tungsten tetrachloride in C2/m, monoclinic / revPBE / spin moment at the W site 0.00 μB
Ba3Ho2P4S16 in Pbcn / r2SCAN+D4 / formation enthalpy -1.40 eV per atom